Calculations on CoPrGe3 (space group No. 107) with r²SCAN yield a C_abs/V of a small sphere in water (400–700 nm) of 12 μm²/μm³ and a C_abs/V of a small sphere in water (700–1350 nm) of 3.4 μm²/μm³. With r²SCAN, we obtain for ZnGa15 (space group P-6m2) a C_abs/V of a small sphere in water (400–700 nm) of 3.1 μm²/μm³ and a C_abs/V of a small sphere in water (700–1350 nm) of 1.0 μm²/μm³. Calculations on Ga3Sr2Ba2 (space group No. 12) with r²SCAN yield a C_abs/V of a small sphere in water (400–700 nm) of 32 μm²/μm³ and a C_abs/V of a small sphere in water (700–1350 nm) of 6.7 μm²/μm³. Calculations on SrZn2Ga5 (space group Immm) with r²SCAN yield a C_abs/V of a small sphere in water (400–700 nm) of 8.1 μm²/μm³ and a C_abs/V of a small sphere in water (700–1350 nm) of 2.0 μm²/μm³. With r²SCAN, we obtain for PtZn2In (space group P63/mmc) a C_abs/V of a small sphere in water (400–700 nm) of 12 μm²/μm³ and a C_abs/V of a small sphere in water (700–1350 nm) of 6.8 μm²/μm³. With r²SCAN, we obtain for Al3PdLa3Ge2 (space group No. 189) a C_abs/V of a small sphere in water (400–700 nm) of 13 μm²/μm³ and a C_abs/V of a small sphere in water (700–1350 nm) of 3.8 μm²/μm³. With r²SCAN, we obtain for Rb4NaMg3F12 (space group Im-3m) a C_abs/V of a small sphere in water (400–700 nm) of 0.14 μm²/μm³ and a C_abs/V of a small sphere in water (700–1350 nm) of 1.0 μm²/μm³. Calculations on SrSi2 (space group P4332) with r²SCAN yield a C_abs/V of a small sphere in water (400–700 nm) of 9.0 μm²/μm³ and a C_abs/V of a small sphere in water (700–1350 nm) of 1.4 μm²/μm³.